Computed values

Compound, Space group, Functional, Total magnetic moment per atom [μB per atom]
Nb2CoAl3, #65, LDA, 0.00
GdPd2Si2, #139, HSE06, 1.42